Formula & Symmetry & Theory & Remark & Total magnetic moment per atom [μB/atom] & lab value \\
\hline
Rb$_2$Co$_2$O$_5$ & C2/c, No. 15 & r²SCAN+U & - & 0.00 & - \\
calcium magnesium dicarbonate & R32, No. 155 & r2SCAN meta-GGA & - & 0.00 & - \\
Ca2MnVO6 & P21/c & r²SCAN+U & - & 0.40 & - \\
Ba3TeF4 & P4/mmm & r²SCAN+rVV10 & - & 0.00 & - \\
CrNi$_6$As & Fm$\bar{3}$m, No. 225 & DFT (PBE) & - & 0.33 & - \\
FeHf4I4 & Ibam & r²SCAN+rVV10 & - & 0.00 & - \\
CsMoI$_4$ & C2/m, No. 12 & r²SCAN+rVV10 & - & 0.00 & - \\
YbHgPb & P6$_3$/mmc, No. 194 & r2SCAN meta-GGA & - & 0.00 & - \\
CrO(OH) & Pnma & r2SCAN meta-GGA & - & 0.00 & - \\
vanadium phosphorus trisulfide & C2/m, No. 12 & HSE06+D3 & - & 0.00 & - \\
In$_2$TiBr$_6$ & P$\bar{3}$, No. 147 & r²SCAN+rVV10 & - & 0.00 & - \\
K$_3$NiO$_2$ & P4/mmm, No. 123 & r2SCAN meta-GGA & - & 0.00 & - \\
Th$_7$Si$_3$ & P6$_3$mc, No. 186 & r2SCAN meta-GGA & - & 0.00 & - \\
BaReO$_3$Cl$_3$ & P2$_1$, No. 4 & r²SCAN+rVV10 & - & 0.00 & - \\
barium calcium carbonate & R$\bar{3}$c, No. 167 & r2SCAN meta-GGA & - & 0.00 & - \\
FeP$_2$O$_6$ & I4$_1$22, No. 98 & r²SCAN+U & - & 0.00 & - \\
Na$_4$CuO$_4$ & I4/m, No. 87 & r2SCAN meta-GGA & the magnetic order is undecided & 0.11 & - \\
chromium(IV) oxide & C2/m, No. 12 & r2SCAN meta-GGA & - & 0.67 & CrO2 (rutile, P42/mnm): saturation moment per atom 0.69 μB \\
KBaBi & F$\bar{4}$3m, No. 216 & r²SCAN+rVV10 & - & 0.00 & - \\
Mg$_2$Cu & Fddd, No. 70 & DFT (PBE) & - & 0.00 & - \\
FeOsAs$_4$ & P2$_1$2$_1$2, No. 18 & r2SCAN meta-GGA & - & 0.00 & - \\
TiWC$_2$ & Pnma, No. 62 & r2SCAN meta-GGA & - & 0.00 & - \\
WICl2 & Amm2 & HSE06 hybrid DFT & - & 0.00 & - \\
NaGa$_4$Br$_5$ & Cmcm, No. 63 & r²SCAN+rVV10 & - & 0.00 & - \\